Simulation summary

As3SeS2Cl3 [R3] by rVV10 => mh* (harmonic average over directions) 0.904 m0, Hill shear modulus 16.43 GPa, modulus of elasticity (Hill average) 42.20 GPa, frequency of the highest optical mode at Γ in the computed cell 309.2 cm^-1, mixing enthalpy with respect to P3m1 AsSeCl and P3m1 AsSCl 0.521 meV per atom, Hill-averaged Poisson ratio 0.284
Na2ZrCl6 (sodium hexachlorozirconate(IV)) [R-3], 2D slab, 1L by MS-PBEl (remark: doubtful) => mh* (harmonic average over directions) 6.738 m0
MnAgBr3 [C2/m] by HISS => mh* (harmonic average over directions) 1.075 m0, largest atomic spin magnetic moment 4.709 μ_B
Zn2Ba2O2SeTe [P3m1] by LDA+U => mh* (harmonic average over directions) 0.340 m0
TiSnPtS6 [R3] by mTASK => mh* (harmonic average over directions) 1.119 m0
LaLu5Nb2O14 [C2/m] by GGA-PBEsol => mh* (harmonic average over directions) 2.259 m0
Ga2InAlAg4S8 [C2/m] by GGA-PBEsol => mh* (harmonic average over directions) 0.741 m0, mixing enthalpy with respect to P-3m1 Ag2InGaS4 and P-3m1 Ag2AlGaS4 0.943 meV per atom
ZrP2O6F2 [P-3m1] by vdW-DF2 (remark: doubtful: it relaxed to a cell whose proportions differ from the given one's by over 8%) => mh* (harmonic average over directions) 2.132 m0
Ge3As2P [C2/m], 2D slab, 2-layer slab by r2SCAN+D3(BJ) => mh* (harmonic average over directions) 0.832 m0
Bi2Sc6Se11S [Pm] by r²SCAN (remark: doubtful) => mh* (harmonic average over directions) 0.576 m0
Al2GaIn3As2P4 [Cm] by GGA-PBEsol => mh* (harmonic average over directions) 0.181 m0, mixing enthalpy with respect to Cm In3GaAl2As6 and Cm In3GaAl2P6 0.507 meV per atom
AlInS2 [P-1] by WC (remark: doubtful: the gap is so narrow that the bands may be inverted) => mh* (harmonic average over directions) 0.470 m0
AlYCO [P6_3mc] by BEEF-vdW => mh* (harmonic average over directions) 0.636 m0
MgBrAt [C2/m], sheet, 1 layer by rVV10 (remark: doubtful) => mh* (harmonic average over directions) 0.415 m0
CuFrO2 [Cmcm] by TM (remark: doubtful) => mh* (harmonic average over directions) 3.776 m0
Cu2SrSe2 [P-3m1] by r²SCAN => mh* (harmonic average over directions) 0.295 m0
AgZn2AlSe4 [I-42m] by TM => mh* (harmonic average over directions) 0.358 m0
BiNi4Zr3AsSb2 [I222] by GGA-PBEsol (remark: doubtful) => mh* (harmonic average over directions) 0.569 m0
V2Ag3LiK2O8 [P-4] by HSE (remark: doubtful) => mh* (harmonic average over directions) 1.720 m0
PbAtI [Cm] by DFT-LDA => mh* (harmonic average over directions) 0.447 m0, Hill shear modulus 7.98 GPa, modulus of elasticity (Hill average) 20.69 GPa, frequency of the highest optical mode at Γ in the computed cell 123.9 cm^-1, Hill-averaged Poisson ratio 0.297
Ti2HfMg3N6 [C2/m] by r²SCAN => mh* (harmonic average over directions) 0.435 m0
orthorhombic perovskite potassium metaniobate by GLLB-SC (remark: doubtful) => mh* (harmonic average over directions) 1.965 m0
Cd2Zn3HgS5Te [P1] by r²SCAN => mh* (harmonic average over directions) 0.326 m0, mixing enthalpy with respect to P3 Cd2Zn4S5Te and P3 Cd2Hg4S5Te -5.925 meV per atom
Pb2SrSe3 [Immm] by mBEEF => mh* (harmonic average over directions) 0.261 m0
RbCuZnS2 [Cmme] by r²SCAN (remark: doubtful) => mh* (harmonic average over directions) 1.102 m0
SnPb5Te6 [C2/m] by BEEF-vdW => mh* (harmonic average over directions) 0.121 m0
MoWSSe3 [P2/m], 2D slab, 2-layer slab by optB88-vdW => mh* (harmonic average over directions) 1.585 m0
ZnMg4S4Se [Cm] by HLE17 => mh* (harmonic average over directions) 0.591 m0
Ge5Si [P2_1/m] by r²SCAN => mh* (harmonic average over directions) 0.095 m0
AlAuS2 [C2/c] by rev-vdW-DF2 => mh* (harmonic average over directions) 0.446 m0
Y4N2SSe2 [C2/m] by AK13 => mh* (harmonic average over directions) 0.912 m0
Tl2ReBr6 [C2/m] by r2SCAN+rVV10 (remark: not the ground state; doubtful) => mh* (harmonic average over directions) 1.484 m0